Simulation summary

| formula | symmetry | case | measured | method | remark | CBM depth below vacuum [eV] |
|---|---|---|---|---|---|---|
| MgO₂Zn | - | (001)-cut slab, film thickness ~9 Å, {100}-oriented with respect to the parent cubic axes, Ca in place of the outermost Zn | - | GGA-PBE | - | 1.37 |
| hexagonal GaTe | P63/mmc | sheet, 1 layer | - | r2SCAN+D3(BJ) | - | 3.74 |
| matlockite-type bismuth(III) oxyiodide | - | isolated sheet, 2-layer stack | - | PBE+D3 | - | 4.70 |
| rhombohedral C₂SiTi(112̄0) surface | R3m | 8.0 Å slab | - | HSE03 | - | 3.31 |
| CsCdBr3 | P63/mmc | (10-10) surface, 19.8 Å film | - | GGA-PBEsol | - | 2.81 |
| 2H-elemental silicon(112̄0) surface | - | H-terminated 3.8 Å slab | - | GGA-PBEsol | - | 2.65 |
| monoclinic AsGa₂N(110) surface | C2/m | 3.4 Å slab | - | GGA-PBEsol | - | 4.25 |
| cubic magnesium monoxide(001) surface | Fm3̄m | 10.4 Å slab | MgO (rocksalt, Fm-3m): electron affinity 0.85 eV (300 K) | HSE06@PBE | - | 1.24 |
| trigonal C₂GeSn₃(112̄0) surface | P3m1 | 3.8 Å slab | - | GGA-PBE | - | 4.13 |
| cubic BiNaSe₂(001) surface | Fd3̄m | 9.1 Å slab | - | HSE06@PBE | - | 3.37 |
| monoclinic Al₃GaS₆(010) surface | Cm | 5.4 Å slab | - | r²SCAN | - | 3.99 |
| AsPSi₂ | - | isolated sheet | - | GGA-PBE | doubtful | 3.87 |